DFT results

Compound, Symmetry, Case, Functional, Remark, Result
3C-SiC, F-43m, "vacancy of C next to a vacancy of Si, 3C polytype, charge +1, spin 3/2, about C3v symmetry, nucleus: Si with 3 C at 1.86 to 1.87 Å, 3.78 Å from the atom with the most spin, mean of 3 alike", r²SCAN on HSE06 geometries, a state with opposed spins is lower; not HSE06's ground state; the isotropic part lacks core polarization, ²⁹Si isotropic hyperfine coupling constant -2.31 MHz; anisotropic ²⁹Si hyperfine constant b (A∥ = a + 2b) -0.40 MHz
AsH3 adsorbed on α-cristobalite SiO2(101) with 4.9 Si-CH3 per nm², -, "coverage 0.61 per nm², intact", r²SCAN+rVV10, -, minimum nonbonded H(ads)···O(surf) distance 2.59 Å; maximum change in As–H bond length upon adsorption 0.002 Å
the gas-phase reaction Ti(OEt)4 + H2O → Ti(OH)(OEt)3 + EtOH, -, -, r²SCAN-D4//PBE0-D3(BJ), not checked against measurements, "heat of reaction at 298 K (ΔH, negative if exothermic) 10.6 kJ/mol"
W, Im-3m, interstitial He at the coherent twin boundary on (112), DFT (r2SCAN), not checked against measurements; may not be converged with the cell's size, segregation energy at the lowest-energy site in the fault (negative = bound) -1.146 eV